First-principles data

formula & symmetry & theory & result \\
\hline
RbKNaP & P63mc & PBEsol & directional harmonic mean hole mass ⟨1/m$_{h}$*⟩⁻¹ 1.003 m_e; Hill-averaged shear modulus G$_{H}$ 10.11 GPa; Hill Young's modulus E$_{H}$ 25.31 GPa; C11 35.01 GPa; C12 12.46 GPa \\
Sr$_{2}$Ca$_{2}$Sb$_{2}$S & I4/mmm & BEEF-vdW & directional harmonic mean hole mass ⟨1/m$_{h}$*⟩⁻¹ 0.368 m_e \\
rubidium uranate (Rb$_{2}$UO$_{4}$) & Cmmm & r2SCAN & directional harmonic mean hole mass ⟨1/m$_{h}$*⟩⁻¹ 3.173 m_e \\
RaAgSF & P4/nmm & mBJ & directional harmonic mean hole mass ⟨1/m$_{h}$*⟩⁻¹ 1.212 m_e \\